{"compound": "orthorhombic (Pca2_1) HfO2(001) ferroelectric capacitor with N-terminated VN(111) electrodes at zero bias", "system": "8 cation planes thick, rock-salt VN strained to fit the film, abrupt single-domain model, polarization counted from cubic fluorite, at the interface that the polarization points toward", "method": "r2SCAN+rVV10", "remark": "not checked against measurements; an electrode reconstructed; the film reconstructed here", "areal density of contacts from the film's Hf to the electrode's V [per nm²]": 22.9, "shortest length of contacts from the film's Hf to the electrode's V [Å]": 2.93, "mean length of contacts from the film's Hf to the electrode's V [Å]": 3.43}
{"compound": "short-circuited V(111)/Hf0.5Zr0.5O2(111)/V(111) capacitor with the film in the ferroelectric Pca2_1 phase", "system": "6 cation planes thick, ordered alloy, bcc V strained to fit the film, abrupt single-domain model, polarization counted from cubic fluorite, at the interface that the polarization points toward", "method": "r2SCAN+rVV10", "remark": "not checked against measurements; an electrode reconstructed", "areal density of contacts from the film's Hf to the electrode's V [per nm²]": 22.1, "shortest length of contacts from the film's Hf to the electrode's V [Å]": 2.84, "mean length of contacts from the film's Hf to the electrode's V [Å]": 3.51}